First-principles data

With rev-vdW-DF2, we obtain for BH* on Mo(321) a shortest B–Mo bond length between adsorbate and surface of 2.23 Å, a shortest H–Mo bond length between adsorbate and surface of 2.08 Å and a B-H bond length of the adsorbed species of 1.27 Å.